Calculated properties

| Formula | Symmetry | Method | Conduction-band density-of-states effective mass [m_0] | N$_{C}$ (300 K) [cm^-3] | Energy separation to the next conduction band [eV] | Effective mass (holes) [m_0] | Valence band DOS mass [m_0] | Effective DOS N$_{v}$ (T = 300 K) [cm^-3] |
|---|---|---|---|---|---|---|---|---|
| TlCaVS$_{4}$ | No. 11 | r2SCAN+rVV10 | 1.7 | 5.6e+19 | 0.20 | 1.1 | 3.2 | 1.4e+20 |